Simulation summary

According to r²SCAN+rVV10, PtC2O4N3H8Cl2 (space group P-1) has a K0 of 22 GPa.

According to GGA-PBEsol, ZnTi2N MAX phase has a K0 of 153 GPa.

According to r²SCAN+rVV10, hexagonal ThCl2 (space group P63/mmc) has a K0 of 28 GPa.

At the GGA-PBEsol level, trigonal Zr2O (space group P312) shows a K0 of 167 GPa.

According to r²SCAN+rVV10, GeSe2 (space group Fdd2) has a K0 of 21 GPa.

According to r²SCAN, orthorhombic InPd3Sb2 (space group Cmcm) has a K0 of 115 GPa.

According to r²SCAN, orthorhombic ZnCaO2 (space group Pnma) has a K0 of 109 GPa.

At the r²SCAN level, triclinic W4Cu3LiO16 (space group P1) shows a K0 of 103 GPa.

According to r²SCAN, orthorhombic Tb3PSe2 (space group Immm) has a K0 of 86 GPa.

At the r²SCAN level, NiAs-type VP (space group P63/mmc) shows a K0 of 122 GPa.

At the r²SCAN level, trigonal Cd3K2GeP4 (space group P-3m1) shows a K0 of 41 GPa.

At the r²SCAN level, Cu2SnSe2S (space group Cc) shows a K0 of 66 GPa.

According to r²SCAN+rVV10, tetragonal SnHg2Se4 (space group I-4) has a K0 of 35 GPa.

At the GGA-PBEsol level, NiAuBi3 (space group P21/m) shows a K0 of 60 GPa.

According to r²SCAN, monoclinic CrMg16Sr7O24 (space group Cm) has a K0 of 118 GPa.

According to r²SCAN, tetragonal AlZr2 (space group I4/mcm) has a K0 of 104 GPa.

According to r²SCAN, trigonal RhBe35O36 (space group P3m1) has a K0 of 220 GPa.

According to r²SCAN+rVV10, Ba2Ni2Ga (space group P-3m1) has a K0 of 27 GPa.

At the r²SCAN level, orthorhombic RhTmSb (space group Pnma) shows a K0 of 126 GPa.

At the r²SCAN level, orthorhombic Ti2HfC3 (space group Immm) shows a K0 of 252 GPa.

At the r²SCAN level, orthorhombic MoTi (space group Cmmm) shows a K0 of 184 GPa.

According to r²SCAN, Nb4GaB (space group P4/mcc) has a K0 of 197 GPa.

According to r²SCAN+rVV10, La3Ga4Ge4 (space group P2/m) has a K0 of 71 GPa.

According to r²SCAN, cubic Ca26KO27 (space group Fm-3m) has a K0 of 113 GPa.

At the r²SCAN level, orthorhombic Mn2BaO4 (space group Pbcm) shows a K0 of 79 GPa.

According to r²SCAN+rVV10, orthorhombic In2IrSr (space group Cmcm) has a K0 of 65 GPa.

At the r²SCAN+U level, triclinic Fe8TaO32P7 (space group P1) shows a K0 of 5 GPa.

At the r²SCAN+rVV10 level, monoclinic IrS4 (space group P21/c) shows a K0 of 49 GPa.

At the r²SCAN level, rhombohedral MoLi2O4 (space group R-3) shows a K0 of 47 GPa.

According to r²SCAN+rVV10, tetragonal Th2N2Te (space group I4/mmm) has a K0 of 87 GPa.

According to r²SCAN+rVV10, Ca2Bi (space group I4/mmm) has a K0 of 36 GPa.

In experiments on KI (Fm-3m), the bulk modulus is 11.51 GPa (295 K, isothermal). At the r²SCAN level, rock-salt KI shows a K0 of 12 GPa.